{"compound": "an antiparallel bilayer of HfSe2 in AbC AcB stacking", "system": "sites lettered from the bottom, anions in capitals, in an applied vertical field D/ε0, positive upward, atoms held fixed, steps are vacuum above minus below, without the applied field's own drop", "method": "DFT-LDA", "remark": "not checked against measurements; rough where the gap nearly closes", "electrostatic potential step at D/ε_0 = 2 V/nm [mV]": 2215.4}
{"compound": "an antiparallel bilayer of ZrSe2 in AbC AcB stacking", "system": "sites lettered from the bottom, anions in capitals, in an applied vertical field D/ε0, positive upward, atoms held fixed, steps are vacuum above minus below, without the applied field's own drop", "method": "DFT-LDA", "remark": "not checked against measurements; rough where the gap nearly closes", "electrostatic potential step at D/ε_0 = 2 V/nm [mV]": 2241.4}
{"compound": "α-In2Se3-type monolayer of Ga2S3 in its polar form", "system": "the polar form is taken with its fourfold metal below and sixfold above, in an applied vertical field D/ε0, positive upward, atoms held fixed, steps are vacuum above minus below, without the applied field's own drop", "method": "r2SCAN+rVV10", "remark": "not checked against measurements", "electrostatic potential step at D/ε_0 = 2 V/nm [mV]": -120.8}
{"compound": "van der Waals stack of 3 MoS2 monolayers in an AbA–CaC–AbA arrangement", "system": "stacking written from the bottom layer up, anion sites capitalized, field D/ε0 applied normal to the layers, positive toward the top, no relaxation in the field, top vacuum referenced to bottom vacuum after subtracting the applied potential ramp", "method": "DFT-LDA", "remark": "not checked against measurements", "electrostatic potential step at D/ε_0 = 2 V/nm [mV]": 3120.1}
{"compound": "a 3-layer stack of MoSe2 in AbA CaC AbA stacking", "system": "sites lettered from the bottom, anions in capitals, in an applied vertical field D/ε0, positive upward, atoms held fixed, steps are vacuum above minus below, without the applied field's own drop", "method": "r2SCAN+rVV10", "remark": "not checked against measurements", "electrostatic potential step at D/ε_0 = 2 V/nm [mV]": 3348.9}
{"compound": "a 3-layer stack of WSe2 in AbA BcB CaC stacking", "system": "sites lettered from the bottom, anions in capitals, in an applied vertical field D/ε0, positive upward, atoms held fixed, steps are vacuum above minus below, without the applied field's own drop", "method": "DFT-LDA", "remark": "not checked against measurements", "electrostatic potential step at D/ε_0 = 2 V/nm [mV]": 3240.3}
{"compound": "rhombohedrally stacked H-MoTe2 bilayer (AbA/BcB from bottom to top)", "system": "stacking written from the bottom layer up, anion sites capitalized, field D/ε0 applied normal to the layers, positive toward the top, no relaxation in the field, top vacuum referenced to bottom vacuum after subtracting the applied potential ramp", "method": "r2SCAN+rVV10", "remark": "not checked against measurements", "electrostatic potential step at D/ε_0 = 2 V/nm [mV]": 2461.0}
{"compound": "3-layer stack of InSe in AbbA CaaC AbbA stacking", "system": "stacking written from the bottom layer up, anion sites capitalized, field D/ε0 applied normal to the layers, positive toward the top, no relaxation in the field, top vacuum referenced to bottom vacuum after subtracting the applied potential ramp", "method": "DFT-LDA", "remark": "not checked against measurements", "electrostatic potential step at D/ε_0 = 2 V/nm [mV]": 4382.9}